DFT results

Calculations on a Bi₂SiO₅(100) [Cmc2₁]/WO₃(001) [P4/nmm] heterostructure with r2SCAN+rVV10 with HSE06 band edges yield a ΔEv (Bi₂SiO₅ relative to WO₃) of 0.25 eV. Calculations on a BaGeF₆(01-12) [R-3m]/GaAs(110) [F-43m] heterostructure with r2SCAN+rVV10 with HSE06 band edges yield a ΔEv (BaGeF₆ relative to GaAs) of -5.96 eV and a ΔEc (BaGeF₆ relative to GaAs) of 1.29 eV.